DFT results

Formula & Space group & Functional & Result \\
\hline
Pd2 Pt3 & No. 139 & r²SCAN & Pd 4d projected DOS at the Fermi level (states/eV per Pd atom) 1.43; Pt 5d projected DOS at the Fermi level (states/eV per Pt atom) 1.52 \\
LiMgPtAl & F-43m & r²SCAN & Pt 5d projected DOS at the Fermi level (states/eV per Pt atom) 0.21; Al 3p projected DOS at the Fermi level (states/eV per Al atom) 0.64 \\
Ce1 Pb2 Rb3 Se6 & No. 12 & r2SCAN+rVV10 & Pb 6s projected DOS at the Fermi level (states/eV per Pb atom) 0.54; Pb 6p projected DOS at the Fermi level (states/eV per Pb atom) 0.020; Ce 5d projected DOS at the Fermi level (states/eV per Ce atom) 0.19; Ce 4f projected DOS at the Fermi level (states/eV per Ce atom) 0.89; Se 4p projected DOS at the Fermi level (states/eV per Se atom) 0.73 \\
Ag1 Ga3 Zr2 & No. 8 & r²SCAN & Zr 4d projected DOS at the Fermi level (states/eV per Zr atom) 0.72; Ag 4d projected DOS at the Fermi level (states/eV per Ag atom) 0.065; Ga 4s projected DOS at the Fermi level (states/eV per Ga atom) 0.014; Ga 4p projected DOS at the Fermi level (states/eV per Ga atom) 0.13 \\
Al1 F1 Ge1 Sr1 & No. 129 & r²SCAN & Sr 4d projected DOS at the Fermi level (states/eV per Sr atom) 0.020; Al 3p projected DOS at the Fermi level (states/eV per Al atom) 0.009; Ge 4s projected DOS at the Fermi level (states/eV per Ge atom) 0.001; Ge 4p projected DOS at the Fermi level (states/eV per Ge atom) 0.18; F 2p projected DOS at the Fermi level (states/eV per F atom) 0.001 \\
Y2NiIrAl4 & Amm2 & r²SCAN & Y 4d projected DOS at the Fermi level (states/eV per Y atom) 0.80; Ni 3d projected DOS at the Fermi level (states/eV per Ni atom) 0.35; Ir 5d projected DOS at the Fermi level (states/eV per Ir atom) 0.36; Al 3p projected DOS at the Fermi level (states/eV per Al atom) 0.38 \\
Al1 Cu1 Ga1 V1 & No. 47 & r²SCAN & V 3d projected DOS at the Fermi level (states/eV per V atom) 0.85; Cu 3d projected DOS at the Fermi level (states/eV per Cu atom) 0.062; Ga 4s projected DOS at the Fermi level (states/eV per Ga atom) 0.005; Ga 4p projected DOS at the Fermi level (states/eV per Ga atom) 0.089; Al 3p projected DOS at the Fermi level (states/eV per Al atom) 0.064 \\
BaCu2Zn & R3m & r²SCAN & Ba 5d projected DOS at the Fermi level (states/eV per Ba atom) 1.05; Cu 3d projected DOS at the Fermi level (states/eV per Cu atom) 0.095; Zn 3d projected DOS at the Fermi level (states/eV per Zn atom) 0.010 \\
K3Ce2PaTe6 & C2/m & r2SCAN+rVV10 & Ce 5d projected DOS at the Fermi level (states/eV per Ce atom) 0.48; Ce 4f projected DOS at the Fermi level (states/eV per Ce atom) 1.65; Pa 6d projected DOS at the Fermi level (states/eV per Pa atom) 0.54; Pa 5f projected DOS at the Fermi level (states/eV per Pa atom) 2.34; Te 5s projected DOS at the Fermi level (states/eV per Te atom) 0.003; Te 5p projected DOS at the Fermi level (states/eV per Te atom) 0.035 \\
La1 Pt1 Sb1 & No. 194 & r2SCAN+rVV10 & La 5d projected DOS at the Fermi level (states/eV per La atom) 0.47; La 4f projected DOS at the Fermi level (states/eV per La atom) 0.036; Pt 5d projected DOS at the Fermi level (states/eV per Pt atom) 0.054; Sb 5s projected DOS at the Fermi level (states/eV per Sb atom) 0.005; Sb 5p projected DOS at the Fermi level (states/eV per Sb atom) 0.082 \\
Ti4CoSn & P4/mcc & r²SCAN & Ti 3d projected DOS at the Fermi level (states/eV per Ti atom) 1.17; Co 3d projected DOS at the Fermi level (states/eV per Co atom) 0.68; Sn 5s projected DOS at the Fermi level (states/eV per Sn atom) 0.020; Sn 5p projected DOS at the Fermi level (states/eV per Sn atom) 0.14 \\
Au14 Ga1 Mg1 & No. 123 & r²SCAN & Au 5d projected DOS at the Fermi level (states/eV per Au atom) 0.11; Ga 4s projected DOS at the Fermi level (states/eV per Ga atom) 0.15; Ga 4p projected DOS at the Fermi level (states/eV per Ga atom) 0.54 \\
PtAg4Zn5 & P4/mmm & r²SCAN & Pt 5d projected DOS at the Fermi level (states/eV per Pt atom) 0.19; Ag 4d projected DOS at the Fermi level (states/eV per Ag atom) 0.038; Zn 3d projected DOS at the Fermi level (states/eV per Zn atom) 0.005 \\
Sc6As3P2S & C2/m & r²SCAN & Sc 3d projected DOS at the Fermi level (states/eV per Sc atom) 0.28; As 4s projected DOS at the Fermi level (states/eV per As atom) 0.001; As 4p projected DOS at the Fermi level (states/eV per As atom) 0.054; P 3p projected DOS at the Fermi level (states/eV per P atom) 0.047; S 3p projected DOS at the Fermi level (states/eV per S atom) 0.033 \\
B4 Ti3 & No. 71 & r²SCAN & Ti 3d projected DOS at the Fermi level (states/eV per Ti atom) 0.59; B 2p projected DOS at the Fermi level (states/eV per B atom) 0.061 \\
Al8 La3 Ti1 & No. 160 & r²SCAN & La 5d projected DOS at the Fermi level (states/eV per La atom) 0.65; La 4f projected DOS at the Fermi level (states/eV per La atom) 0.084; Ti 3d projected DOS at the Fermi level (states/eV per Ti atom) 0.93; Al 3p projected DOS at the Fermi level (states/eV per Al atom) 0.27 \\
Hf1 Ir1 Nb2 & No. 216 & r²SCAN & Hf 5d projected DOS at the Fermi level (states/eV per Hf atom) 0.38; Nb 4d projected DOS at the Fermi level (states/eV per Nb atom) 0.90; Ir 5d projected DOS at the Fermi level (states/eV per Ir atom) 0.58 \\
O6 Pt1 Rh2 Zn1 & No. 65 & r²SCAN & Zn 3d projected DOS at the Fermi level (states/eV per Zn atom) 0.028; Pt 5d projected DOS at the Fermi level (states/eV per Pt atom) 0.68; Rh 4d projected DOS at the Fermi level (states/eV per Rh atom) 1.11; O 2p projected DOS at the Fermi level (states/eV per O atom) 0.27 \\
Ce1 Na1 Pd1 Se3 & No. 11 & r2SCAN+rVV10 & Ce 5d projected DOS at the Fermi level (states/eV per Ce atom) 0.070; Ce 4f projected DOS at the Fermi level (states/eV per Ce atom) 0.46; Pd 4d projected DOS at the Fermi level (states/eV per Pd atom) 0.60; Se 4p projected DOS at the Fermi level (states/eV per Se atom) 0.22 \\
Y2ZnSi2 & P4/mbm & r²SCAN & Y 4d projected DOS at the Fermi level (states/eV per Y atom) 0.43; Zn 3d projected DOS at the Fermi level (states/eV per Zn atom) 0.012; Si 3p projected DOS at the Fermi level (states/eV per Si atom) 0.16 \\
Ba3 Ca1 Cu1 & No. 221 & r²SCAN & Ba 5d projected DOS at the Fermi level (states/eV per Ba atom) 0.80; Ca 3d projected DOS at the Fermi level (states/eV per Ca atom) 0.53; Cu 3d projected DOS at the Fermi level (states/eV per Cu atom) 0.029 \\
In4 La1 Pd2 Sr1 & No. 38 & r²SCAN & Sr 4d projected DOS at the Fermi level (states/eV per Sr atom) 0.36; La 5d projected DOS at the Fermi level (states/eV per La atom) 0.90; La 4f projected DOS at the Fermi level (states/eV per La atom) 0.079; Pd 4d projected DOS at the Fermi level (states/eV per Pd atom) 0.14; In 5s projected DOS at the Fermi level (states/eV per In atom) 0.076; In 5p projected DOS at the Fermi level (states/eV per In atom) 0.45 \\
La4Pt3Au5 & Pm & r²SCAN & La 5d projected DOS at the Fermi level (states/eV per La atom) 0.65; La 4f projected DOS at the Fermi level (states/eV per La atom) 0.078; Pt 5d projected DOS at the Fermi level (states/eV per Pt atom) 0.11; Au 5d projected DOS at the Fermi level (states/eV per Au atom) 0.045 \\
Au3 Ge1 Sn2 & No. 36 & r²SCAN & Au 5d projected DOS at the Fermi level (states/eV per Au atom) 0.10; Sn 5s projected DOS at the Fermi level (states/eV per Sn atom) 0.081; Sn 5p projected DOS at the Fermi level (states/eV per Sn atom) 0.52; Ge 4s projected DOS at the Fermi level (states/eV per Ge atom) 0.061; Ge 4p projected DOS at the Fermi level (states/eV per Ge atom) 0.51 \\
Ti2MoAl & P4/mmm & r²SCAN & Ti 3d projected DOS at the Fermi level (states/eV per Ti atom) 0.63; Mo 4d projected DOS at the Fermi level (states/eV per Mo atom) 0.58; Al 3p projected DOS at the Fermi level (states/eV per Al atom) 0.28 \\
Ga12 Nd2 Ni1 & No. 125 & r²SCAN & Nd 5d projected DOS at the Fermi level (states/eV per Nd atom) 0.33; Ni 3d projected DOS at the Fermi level (states/eV per Ni atom) 0.31; Ga 4s projected DOS at the Fermi level (states/eV per Ga atom) 0.050; Ga 4p projected DOS at the Fermi level (states/eV per Ga atom) 0.15 \\
Al7 Ni16 Zr6 & No. 225 & r²SCAN & Zr 4d projected DOS at the Fermi level (states/eV per Zr atom) 0.85; Ni 3d projected DOS at the Fermi level (states/eV per Ni atom) 0.60; Al 3p projected DOS at the Fermi level (states/eV per Al atom) 0.43 \\
Co5 Si1 & No. 123 & r²SCAN & Co 3d projected DOS at the Fermi level (states/eV per Co atom) 0.60; Si 3p projected DOS at the Fermi level (states/eV per Si atom) 0.14 \\
Al2 Au3 Sr3 & No. 63 & r²SCAN & Sr 4d projected DOS at the Fermi level (states/eV per Sr atom) 0.49; Au 5d projected DOS at the Fermi level (states/eV per Au atom) 0.059; Al 3p projected DOS at the Fermi level (states/eV per Al atom) 0.59 \\
Au3Zn2Sn2 & C2/m & r²SCAN & Au 5d projected DOS at the Fermi level (states/eV per Au atom) 0.073; Zn 3d projected DOS at the Fermi level (states/eV per Zn atom) 0.006; Sn 5s projected DOS at the Fermi level (states/eV per Sn atom) 0.060; Sn 5p projected DOS at the Fermi level (states/eV per Sn atom) 0.53 \\
Ca1 Ni2 P2 Pa1 & No. 164 & r²SCAN & Ca 3d projected DOS at the Fermi level (states/eV per Ca atom) 0.27; Pa 6d projected DOS at the Fermi level (states/eV per Pa atom) 0.88; Pa 5f projected DOS at the Fermi level (states/eV per Pa atom) 0.96; Ni 3d projected DOS at the Fermi level (states/eV per Ni atom) 0.37; P 3p projected DOS at the Fermi level (states/eV per P atom) 0.14 \\
Ir1 Te6 Ti2 & No. 12 & r2SCAN+rVV10 & Ti 3d projected DOS at the Fermi level (states/eV per Ti atom) 0.43; Ir 5d projected DOS at the Fermi level (states/eV per Ir atom) 0.17; Te 5s projected DOS at the Fermi level (states/eV per Te atom) 0.004; Te 5p projected DOS at the Fermi level (states/eV per Te atom) 0.20 \\